Simulation summary

1. indium monosulfide, 2D sheet, +0.75% biaxial strain in its plane: PET-OMat-S (machine-learned potential) energy relative to the unstrained cell 0.866 meV/atom, mean in-plane stress, positive in tension 0.546 N/m